DFT results

With r²SCAN+SOC, we obtain for the (11-20) surface plane of CuPt-ordered InAlP2 (12.1 Å thick film) a theoretical band gap of 1.60 eV. As measured, Al0.5In0.5P (alloy, F-43m) has a smallest direct gap of 2.61 eV (film, 6e+17 carriers per cm³, p-type cladding layer in laser structure, photoreflectance).
Calculations on the (001) surface plane of Nb3CN2 [Immm] (9.5 Å thick film) with GGA-PBEsol yield a theoretical band gap of 0.00 eV.
With GGA-PBEsol, we obtain for the (110) surface plane of Fe4Ni [I4/m] (13.3 Å thick film) a theoretical band gap of 0.00 eV.
With LDA, we obtain for a sheet of SnSb2Te4 [R-3m] (2 layers) a theoretical band gap of 0.32 eV.